Computed values

noncrystalline SiO2 surface with 4.1 OH per 100 Å², etch step (*O)Si(OH)3 + H2O(g) + H2O(g) → *OH + H2O(g) + Si(OH)4(g) (H2O breaking the last Si-O back bond, with a second H2O as the proton's relay; once the site has reacted with 2 H2O), at the silicon atom originally bound to oxygen at 1.61, 1.61, 1.63 and 1.65 Å, with the 1.63 Å bond being cleaved, 1.45 nm² slab model | transition-state theory on HSE06-D3(BJ)//r²SCAN+rVV10 with a CCSD(T) cluster correction (remark: r2SCAN+rVV10 missed its lab check on barriers; a higher saddle may lie on the way; one patch of a glass that a learned potential made; one site of one small amorphous model; the products lie above the transition state; the surface is metastable, as it has a lower form) | log10 of the rate constant of crossing the barrier in s⁻¹ (from the adsorbed state, 25 °C): -19.4 | log10 of the rate constant of crossing the barrier in s⁻¹ (from the adsorbed state, 250 °C): -6.7 | log10 of the rate constant of crossing the barrier in s⁻¹ (from the adsorbed state, 600 °C): -0.1
Si(100)-(2×1), with one Cl on each dimer atom, etch step (*Si)SiCl3 → *SiCl + SiCl2(g) (SiCl2 leaving; once the site has reacted with 2 HCl), 1.18 nm² cell | transition-state theory on RPBE//r²SCAN+rVV10 (remark: r2SCAN+rVV10 missed its lab check on barriers; includes the strain of a crowded layer) | log10 of the rate constant of crossing the barrier in s⁻¹ (25 °C): -10.5 | log10 of the rate constant of crossing the barrier in s⁻¹ (250 °C): -0.4 | log10 of the rate constant of crossing the barrier in s⁻¹ (600 °C): 5.0
Si0.5Ge0.5(100)-(2×1), with one Cl on each dimer atom, etch step (*Si)SiCl3 → *SiCl + SiCl2(g) (SiCl2 leaving; once the site has reacted with 2 Cl2), 1.22 nm² cell | transition-state theory on r²SCAN+rVV10 (remark: this method missed its lab check on barriers; includes the strain of a crowded layer; one random arrangement of the alloy; the products lie above the transition state) | log10 of the rate constant of crossing the barrier in s⁻¹ (25 °C): -1.1 | log10 of the rate constant of crossing the barrier in s⁻¹ (250 °C): 5.1 | log10 of the rate constant of crossing the barrier in s⁻¹ (600 °C): 8.4